* KFeSSe in P2, No. 3, neutral vacancy on the Fe sublattice (site 1 of 2), supercell size: 32 atoms: r2SCAN meta-GGA total spin magnetic moment of the cell 2 μB, maximum site-projected spin moment 3.357 μB